Within r2SCAN with HSE06 band edges, Ga vacancy in CaGa2O4 [Pna21] (site 4a at 0.15 0.24 0.35) (remark: further charges may be stable) is found to have a zero phonon line (hole capture at charge -3) of 2.47 eV, a relaxation energy (hole capture at charge -3) of 0.76 eV, a mean phonon energy (hole capture at charge -3) of 43 meV, a lower bound on the Huang Rhys factor (hole capture at charge -3) of 17.7, a classical barrier to nonradiative capture (hole capture at charge -3) of 0.96 eV and an emission peak if radiative (hole capture at charge -3) of 1.71 eV.
Si on Al's site in CuAl3P2Se2 [P-4m2] (site 1d at 0 0 0.5) was studied in r2SCAN with HSE06 band edges (remark: further charges may be stable), where its unpaired electrons (charge +1) equals 0.00 and its unpaired electrons (charge 0) equals 1.
Within HSE06, a (111)-oriented surface of Zr₃SnO₈ [P4̄3m, no. 215] (terminated by 3 O, with O beneath, from the bulk band edges) is found to have an ionization potential of 7.97 eV.
Within r2SCAN, the (112) surface of D022 VPd3 [I4/mmm] (ending in VPd3 over VPd3) is found to have a moment within spheres of topmost atoms (V) of 2.04 μB.
The N self-interstitial (Nᵢ) in Zr₃O₃N₂ [Cm, no. 8] was studied in DD-RSH-CAM (remark: further charges may be stable), where its transition level above valence band (+3/+1) equals 1.68 eV, its transition level below conduction band (+3/+1) equals 2.91 eV, its transition level above valence band (+1/0) equals 1.94 eV, its transition level below conduction band (+1/0) equals 2.65 eV, its transition level above valence band (0/-1) equals 2.35 eV and its transition level below conduction band (0/-1) equals 2.24 eV.
A substitutional Cr impurity at the Sc site (Cr_Sc) in K₄Er₃ScO₈ [R3̄m, no. 166] was studied in r2SCAN with HSE06 band edges (remark: 4f levels left out), where its transition level above valence band (+3/+2) equals 0.61 eV, its transition level below conduction band (+3/+2) equals 4.89 eV, its transition level above valence band (+2/+1) equals 1.06 eV, its transition level below conduction band (+2/+1) equals 4.44 eV, its transition level above valence band (+1/0) equals 1.74 eV and its transition level below conduction band (+1/0) equals 3.76 eV.
A (110)-oriented surface of ZnBeSi₂N₄ [I4̄, no. 82] (ZnSiN₂-terminated, with N beneath, from the bulk band edges) was studied in HSE06, where its ionization potential equals 6.72 eV.
Within DD-RSH-CAM, a Si-on-B antisite (Si_B) in okayamalite (Ca₂SiB₂O₇) is found to have a transition level above valence band (+1/-1) of 7.10 eV, a transition level below conduction band (+1/-1) of 2.68 eV, a transition level above valence band (-1/-3) of 8.07 eV and a transition level below conduction band (-1/-3) of 1.71 eV.
Within r2SCAN, HfTe [P-6m2] is found to have a volume of 23.4 Å³ per atom.
Within r2SCAN+rVV10, the (001) surface of Rb2CuBr3 [Pnma] (ending in Rb over Br) is found to have an outer atoms move out from slab middle (Rb) of -0.35 Å.
A (011̄)-oriented surface of Ti₃Te₅ [P1̄, no. 2] (Ti-terminated, with 5 Te, Ti and 3 Ti beneath) was studied in r2SCAN+rVV10, where its work function equals 3.62 eV.
Within r2SCAN with HSE06 band edges, the H interstitial (Hᵢ) in tetragonal scheelite LuNbO₄ is found to have a zero phonon line (hole capture at charge -1) of 3.81 eV, a relaxation energy (hole capture at charge -1) of 2.44 eV, an emission peak if radiative (hole capture at charge -1) of 1.37 eV and an emission width at 300 K (hole capture at charge -1) of 0.93 eV.
Cr on Mg's site in MgCd2Se2S [Cmc21] was studied in r2SCAN+rVV10 with HSE06 band edges, where its transition level above valence band (+2/+1) equals 0.29 eV, its transition level below conduction band (+2/+1) equals 2.18 eV, its transition level above valence band (+1/0) equals 1.20 eV, its transition level below conduction band (+1/0) equals 1.26 eV, its transition level above valence band (0/-1) equals 2.42 eV and its transition level below conduction band (0/-1) equals 0.05 eV.
The (101) surface of LaIrAs [I41md] (ending in La over Ir) was studied in r2SCAN, where its work function equals 2.61 eV.
A (011̄)-oriented surface of LiMgInMo₃O₁₂ [P1̄, no. 2] (terminated by 3 O, with 2 O and LiMgInO beneath, from the bulk band edges) was studied in r2SCAN, where its ionization potential equals 7.54 eV.
Within r2SCAN+rVV10 with HSE06 band edges, a substitutional Ni impurity at the In site (Ni_In) in Ag₂InAlTe₄ [I4̄, no. 82] is found to have a zero phonon line (electron capture at charge 0) of 0.99 eV, a relaxation energy (electron capture at charge 0) of 0.15 eV, a mean phonon energy (electron capture at charge 0) of 18 meV, a lower bound on the Huang Rhys factor (electron capture at charge 0) of 8.6, a classical barrier to nonradiative capture (electron capture at charge 0) of 1.15 eV and an emission peak if radiative (electron capture at charge 0) of 0.84 eV.
Within r2SCAN, S on P's site next to Se on P's site in zinc-blende InP [F-43m] is found to have a lowest energy found relative to the nearest pair (charge +2, 5.91 Å apart) of -0.08 eV.
Within r2SCAN with HSE06 band edges, a P-on-Sn antisite (P_Sn) in chalcopyrite ZnSnP₂ [I4̄2d, no. 122] is found to have an emission width at 300 K (hole capture at charge 0) of 0.27 eV.
P on Si's site next to P on Si's site in HfSiO4 [I41/amd] was studied in HSE06, where its transition level above valence band (+2/0) equals 5.46 eV, its transition level below conduction band (+2/0) equals 1.78 eV, its transition level above valence band (0/-2) equals 6.03 eV and its transition level below conduction band (0/-2) equals 1.21 eV.
A substitutional Er impurity at the Mg site (Er_Mg) in Mg₄Se₃S [Pmn2₁, no. 31] (site 4b at 0.24 0.67 0.0) was studied in r2SCAN+rVV10 with HSE06 band edges (remark: further charges may be stable; 4f levels left out), where its transition level above valence band (+1/0) equals 3.45 eV and its transition level below conduction band (+1/0) equals 0.41 eV.
Within HSE06, a (111)-oriented surface of Ca₃MgTe₄ [P4/mmm, no. 123] (terminated by a half layer of MgTe, with CaTe beneath, from the bulk band edges) is found to have an electron affinity of 2.90 eV.
Within r2SCAN with HSE06 band edges, Si on Mg's site in Cu2MgSiS4 [I-42m] (in the growth that favours it most) is found to have a formation energy with Fermi level in mid gap of 2.62 eV.
Within r2SCAN, a self-trapped electron polaron in tetragonal SiS₂ is found to have a trapping energy of 0.12 eV, a level below conduction band of 1.33 eV, a distortion energy of 1.21 eV and a hopping barrier of 0.12 eV.
A (110)-oriented surface of FePd₇ [Fm3̄m, no. 225] (terminated by a half layer of Pd, with FePd₃ beneath) was studied in r2SCAN, where its work function equals 4.69 eV.
Within r2SCAN+rVV10, C₁₆H₆O₈Pb₂ [C2/m, no. 12] is found to have a layer electron affinity of 2.41 eV, a layer thickness between outermost nuclei of 8.22 Å, a layer spacing in the crystal of 9.34 Å and a shortest contact between layers of 2.79 Å.
A random mixed crystal of Fe₀.₅Ti₀.₅Pt₃ [Pm3̄m, no. 221] was studied in r2SCAN, where its mixing energy equals -19.6 meV/atom, its interaction parameter equals -0.314 eV per shared site, its net spin moment equals 0.00 μB/atom, its density equals 17.81 g/cm³ and its volume above Vegard's law equals -0.1 %.
The S vacancy (V_S) in wurtzite-kesterite Cu₂ZnSiS₄ (site 2a at 0.62 0.14 0.99, in the growth that favours it most) was studied in r2SCAN with HSE06 band edges, where its formation energy with Fermi level in mid gap equals 2.03 eV.
The (021) surface of ScNiAl2 [Cmcm] (ending in Sc over Al) was studied in r2SCAN, where its outer atoms move out from slab middle (Sc) equals -0.15 Å.
Se vacancy in CdZnSe2 [P-4m2] was studied in r2SCAN+rVV10 with HSE06 band edges (remark: further charges may be stable), where its transition level above valence band (+2/0) equals 0.81 eV and its transition level below conduction band (+2/0) equals 1.03 eV.
Within r2SCAN, a neutral O vacancy in Sr2Cu2CoO2S2 [I4/mmm] (O-rich) is found to have a unrelaxed formation energy of 5.25 eV and a change of net moment of 0.0 μB.
Within r2SCAN, a (001)-oriented surface of Sr₂InTaO₆ [C2/m, no. 12] (terminated by a half layer of In, with O beneath) is found to have a theoretical gap at face of 2.02 eV.
Within r2SCAN, the (011) surface of LaP5 [P21/m] (ending in P over P, P and P, from the bulk band edges) is found to have an electron affinity of 4.49 eV.